GGA-PBEsol gives AuAg$_{4}$ (I4/m) a C33 of 156.2 GPa, a C44 of 51.93 GPa, a Poisson's ratio (Voigt–Reuss–Hill average) of 0.373, an isotropic aggregate V$_{P}$ of 3.771 km s⁻¹, a v$_{t}$ (polycrystal) of 1.698 km s⁻¹ and a Θ$_{D}$ (elastic) of 223.0 K.